Computed values

indium phosphide (InP), cadmium incorporated on the indium sublattice next to a phosphorus antisite on the indium site, charge +1, atom: Cd with 4 P at 2.52 to 2.67 Å, part of the defect / PBEsol ΔSCF on r²SCAN geometries (remark: such values missed their lab check, which had only other elements; one k-point can split like atoms by about 0.3 eV) / Cd 3d binding energy minus that of cadmium substituting for indium in charge state -1: 0.57 eV